{"formula": "amorphous 1:4:1 indium-gallium-zinc oxide", "case": "O atom (bonded to 2 In and 2 Ga; 3.34 Å from the defect) at interstitial H (charge -1; as H on metal; nearest metals In at 1.9 Å, In at 2.0 Å, Zn at 2.8 Å, In at 2.9 Å and Ga at 3.2 Å)", "xc": "r2SCAN", "remark": "not checked against measurements; a learned potential made the glass; usually not the lowest form at this charge; without the cell's charged background, about 0.2 eV higher per unit of positive charge; with the core hole its sign may differ", "O 1s binding energy shift in the initial-state approximation, relative to the O mean in the pristine film [eV]": 0.24, "initial-state oxygen 1s core-electron binding energy minus that of the same atom without the defect [eV]": -0.33}
{"formula": "amorphous-phase InGaZnO4", "case": "O atom (bonded to 1 In and 2 Ga; to 1 In, 2 Ga and 1 Zn without the defect; 3.87 Å from the defect) at interstitial H (charge -1; as a hydroxyl; nearest metals Zn at 2.4 Å, Ga at 2.5 Å, Ga at 2.5 Å, In at 2.7 Å and Zn at 3.2 Å)", "xc": "r2SCAN", "remark": "not checked against measurements; a learned potential made the glass; metals trap two of the electrons, and in HSE06 such forms are almost never as stable as charge +1; includes a lasting rearrangement of the glass; without the cell's charged background, about 0.2 eV higher per unit of positive charge; with the core hole its sign may differ", "O 1s binding energy shift in the initial-state approximation, relative to the O mean in the pristine film [eV]": 0.24, "initial-state oxygen 1s core-electron binding energy minus that of the same atom without the defect [eV]": 0.31}
{"formula": "amorphous gallium zinc oxide with an atomic Ga:Zn ratio of 5:1", "case": "O atom (bonded to 2 Ga and 1 Zn; 3.11 Å from the defect) at an O vacancy (charge +2; the missing O was bonded to 3 Ga and 1 Zn; nearest metals Ga at 2.1 Å, Ga at 2.3 Å, Ga at 2.8 Å, Zn at 2.9 Å and Ga at 3.1 Å)", "xc": "r2SCAN", "remark": "not checked against measurements; a learned potential made the glass; includes a lasting rearrangement of the glass; without the cell's charged background, about 0.2 eV higher per unit of positive charge; with the core hole its sign may differ", "O 1s binding energy shift in the initial-state approximation, relative to the O mean in the pristine film [eV]": 0.31, "initial-state oxygen 1s core-electron binding energy minus that of the same atom without the defect [eV]": 0.21}
{"formula": "amorphous 3:2:1 indium-gallium-zinc oxide", "case": "O atom (bonded to 3 In and 1 Ga; 3.51 Å from the defect) at interstitial H (charge +1; as a hydroxyl; nearest metals Ga at 2.4 Å, In at 2.6 Å, Zn at 2.6 Å, Ga at 2.8 Å and In at 3.1 Å)", "xc": "r2SCAN", "remark": "not checked against measurements; a learned potential made the glass; without the cell's charged background, about 0.2 eV higher per unit of positive charge; with the core hole its sign may differ", "O 1s binding energy shift in the initial-state approximation, relative to the O mean in the pristine film [eV]": 0.47, "initial-state oxygen 1s core-electron binding energy minus that of the same atom without the defect [eV]": 0.15}
{"formula": "amorphous 1:1:2 indium-gallium-zinc oxide", "case": "O atom (bonded to 1 In, 1 Ga and 1 Zn; 3.59 Å from the defect) at an O vacancy (charge 0; the missing O was bonded to 1 In and 2 Zn; nearest metals In at 1.8 Å, Zn at 1.8 Å, Zn at 2.2 Å, Zn at 2.8 Å and In at 3.4 Å)", "xc": "r2SCAN", "remark": "not checked against measurements; a learned potential made the glass; with the core hole its sign may differ", "O 1s binding energy shift in the initial-state approximation, relative to the O mean in the pristine film [eV]": 0.23, "initial-state oxygen 1s core-electron binding energy minus that of the same atom without the defect [eV]": -0.13}
{"formula": "amorphous indium gallium oxide with an atomic In:Ga ratio of 1:5", "case": "O atom (bonded to 1 In and 2 Ga; to 1 In and 3 Ga without the defect; 2.19 Å from the defect) at an O vacancy (charge +2; the missing O was bonded to 1 In and 2 Ga; nearest metals Ga at 2.0 Å, In at 2.4 Å, Ga at 2.5 Å, Ga at 3.4 Å and Ga at 3.7 Å)", "xc": "r2SCAN", "remark": "not checked against measurements; a learned potential made the glass; the structure isn't a minimum in HSE06; includes a lasting rearrangement of the glass; without the cell's charged background, about 0.2 eV higher per unit of positive charge; with the core hole its sign may differ", "O 1s binding energy shift in the initial-state approximation, relative to the O mean in the pristine film [eV]": 0.48, "initial-state oxygen 1s core-electron binding energy minus that of the same atom without the defect [eV]": 0.46}
{"formula": "amorphous indium zinc oxide with an atomic In:Zn ratio of 1:5", "case": "O atom (bonded to 1 In and 3 Zn; 3.98 Å from the defect) at interstitial H (charge -1; as a hydroxyl; nearest metals Zn at 2.4 Å, Zn at 2.4 Å, Zn at 2.6 Å, Zn at 2.8 Å and Zn at 2.9 Å)", "xc": "r2SCAN", "remark": "not checked against measurements; a learned potential made the glass; it may ionize in a larger cell; metals trap two of the electrons, and in HSE06 such forms are almost never as stable as charge +1; includes a lasting rearrangement of the glass; without the cell's charged background, about 0.2 eV higher per unit of positive charge; with the core hole its sign may differ", "O 1s binding energy shift in the initial-state approximation, relative to the O mean in the pristine film [eV]": -0.32, "initial-state oxygen 1s core-electron binding energy minus that of the same atom without the defect [eV]": -0.09}
{"formula": "amorphous 2:1:2 indium-gallium-zinc oxide", "case": "O atom (bonded to 1 In, 1 Ga and 1 Zn; 3.26 Å from the defect) at interstitial H (charge -1; as a hydroxyl; nearest metals In at 2.6 Å, Zn at 2.7 Å, In at 2.7 Å, In at 2.7 Å and In at 2.8 Å)", "xc": "r2SCAN", "remark": "not checked against measurements; a learned potential made the glass; it may ionize in a larger cell; metals trap two of the electrons, and in HSE06 such forms are almost never as stable as charge +1; includes a lasting rearrangement of the glass; without the cell's charged background, about 0.2 eV higher per unit of positive charge; with the core hole its sign may differ", "O 1s binding energy shift in the initial-state approximation, relative to the O mean in the pristine film [eV]": -0.25, "initial-state oxygen 1s core-electron binding energy minus that of the same atom without the defect [eV]": -0.19}
{"formula": "amorphous indium zinc oxide with an atomic In:Zn ratio of 1:1", "case": "O atom (bonded to 3 In and 1 Zn; 3.41 Å from the defect) at an O vacancy holding one H (charge -1; as H on metal; the missing O was bonded to 2 In and 1 Zn; nearest metals In at 1.6 Å, In at 1.8 Å, Zn at 2.3 Å, In at 3.2 Å and In at 3.3 Å)", "xc": "r2SCAN", "remark": "not checked against measurements; a learned potential made the glass; the structure isn't a minimum in HSE06; it may ionize in a larger cell; metals trap two of the electrons, and in HSE06 such forms are almost never as stable as charge +1; without the cell's charged background, about 0.2 eV higher per unit of positive charge; with the core hole its sign may differ", "O 1s binding energy shift in the initial-state approximation, relative to the O mean in the pristine film [eV]": -0.06, "initial-state oxygen 1s core-electron binding energy minus that of the same atom without the defect [eV]": -0.02}
{"formula": "amorphous-phase In2O3", "case": "O atom (bonded to 3 In; 3.45 Å from the defect) at an O vacancy (charge +2; the missing O was bonded to 4 In; nearest metals In at 2.5 Å, In at 2.6 Å, In at 2.6 Å, In at 2.8 Å and In at 3.3 Å)", "xc": "r2SCAN", "remark": "not checked against measurements; a learned potential made the glass; without the cell's charged background, about 0.2 eV higher per unit of positive charge; with the core hole its sign may differ", "O 1s binding energy shift in the initial-state approximation, relative to the O mean in the pristine film [eV]": -0.01, "initial-state oxygen 1s core-electron binding energy minus that of the same atom without the defect [eV]": 0.04}
{"formula": "amorphous gallium zinc oxide with an atomic Ga:Zn ratio of 1:1", "case": "O atom (neighbours Ga at 1.86 Å (which has 4 O), Ga at 1.94 Å (3 O), Zn at 1.94 Å (4 O); 3.08 Å from the defect) at an O vacancy (charge 0; the missing O was bonded to 1 Ga and 2 Zn; nearest metals Ga at 1.4 Å, Zn at 1.6 Å, Zn at 2.2 Å, Ga at 3.1 Å and Ga at 3.5 Å)", "xc": "r2SCAN", "remark": "not checked against measurements; a learned potential made the glass; with the core hole its sign may differ", "O 1s binding energy shift in the initial-state approximation, relative to the O mean in the pristine film [eV]": 0.03, "initial-state oxygen 1s core-electron binding energy minus that of the same atom without the defect [eV]": -0.42}
{"formula": "amorphous In-Ga-Zn oxide (In:Ga:Zn = 10:1:1)", "case": "O atom (bonded to 4 In; 2.80 Å from the defect) at an O vacancy holding two H (charge +2; as one H on metal and a hydroxyl; the missing O was bonded to 2 In, 1 Ga and 1 Zn; nearest metals In at 2.1 Å, Zn at 2.2 Å, In at 2.2 Å, Ga at 2.4 Å and Ga at 3.7 Å)", "xc": "r2SCAN", "remark": "not checked against measurements; a learned potential made the glass; without the cell's charged background, about 0.2 eV higher per unit of positive charge; with the core hole its sign may differ", "O 1s binding energy shift in the initial-state approximation, relative to the O mean in the pristine film [eV]": 0.63, "initial-state oxygen 1s core-electron binding energy minus that of the same atom without the defect [eV]": 0.15}
{"formula": "amorphous-phase Ga2O3", "case": "O atom (bonded to 3 Ga; 3.70 Å from the defect) at interstitial H (charge +1; as a hydroxyl; nearest metals Ga at 2.4 Å, Ga at 2.5 Å, Ga at 2.8 Å, Ga at 3.3 Å and Ga at 3.3 Å)", "xc": "r2SCAN", "remark": "not checked against measurements; a learned potential made the glass; includes a lasting rearrangement of the glass; without the cell's charged background, about 0.2 eV higher per unit of positive charge; with the core hole its sign may differ", "O 1s binding energy shift in the initial-state approximation, relative to the O mean in the pristine film [eV]": 0.03, "initial-state oxygen 1s core-electron binding energy minus that of the same atom without the defect [eV]": 0.03}
{"formula": "amorphous In-Ga-Zn oxide (In:Ga:Zn = 3:1:2)", "case": "O atom (bonded to 2 In, 1 Ga and 1 Zn; 3.76 Å from the defect) at interstitial H (charge +1; as a hydroxyl; nearest metals In at 2.4 Å, In at 2.6 Å, In at 2.8 Å, In at 2.9 Å and In at 3.4 Å)", "xc": "r2SCAN", "remark": "not checked against measurements; a learned potential made the glass; without the cell's charged background, about 0.2 eV higher per unit of positive charge; with the core hole its sign may differ", "O 1s binding energy shift in the initial-state approximation, relative to the O mean in the pristine film [eV]": 0.36, "initial-state oxygen 1s core-electron binding energy minus that of the same atom without the defect [eV]": -0.03}
{"formula": "amorphous indium gallium oxide with an atomic In:Ga ratio of 1:1", "case": "O atom (bonded to 1 In and 2 Ga; 3.85 Å from the defect) at an O vacancy (charge +2; the missing O was bonded to 1 In and 3 Ga; nearest metals In at 2.0 Å, Ga at 2.3 Å, Ga at 2.5 Å, Ga at 2.6 Å and Ga at 2.9 Å)", "xc": "r2SCAN", "remark": "not checked against measurements; a learned potential made the glass; without the cell's charged background, about 0.2 eV higher per unit of positive charge; with the core hole its sign may differ", "O 1s binding energy shift in the initial-state approximation, relative to the O mean in the pristine film [eV]": -0.20, "initial-state oxygen 1s core-electron binding energy minus that of the same atom without the defect [eV]": -0.15}
{"formula": "amorphous 5:1:6 indium-gallium-zinc oxide", "case": "O atom (bonded to 1 In and 3 Zn; 3.33 Å from the defect) at an O vacancy (charge 0; the missing O was bonded to 2 In, 1 Ga and 1 Zn; nearest metals Ga at 1.6 Å, In at 1.8 Å, Zn at 2.3 Å, In at 2.7 Å and In at 3.5 Å)", "xc": "r2SCAN", "remark": "not checked against measurements; a learned potential made the glass; with the core hole its sign may differ", "O 1s binding energy shift in the initial-state approximation, relative to the O mean in the pristine film [eV]": -0.16, "initial-state oxygen 1s core-electron binding energy minus that of the same atom without the defect [eV]": 0.20}
{"formula": "amorphous 2:1:1 indium-gallium-zinc oxide", "case": "O atom (neighbours In at 2.01 Å (which has 5 O), In at 2.12 Å (4 O), In at 2.15 Å (6 O); 3.02 Å from the defect) at an O vacancy (charge 0; the missing O was bonded to 3 In and 1 Ga; nearest metals In at 1.8 Å, Ga at 1.9 Å, In at 2.6 Å, In at 3.4 Å and In at 3.6 Å)", "xc": "r2SCAN", "remark": "not checked against measurements; a learned potential made the glass; with the core hole its sign may differ", "O 1s binding energy shift in the initial-state approximation, relative to the O mean in the pristine film [eV]": -0.37, "initial-state oxygen 1s core-electron binding energy minus that of the same atom without the defect [eV]": -0.73}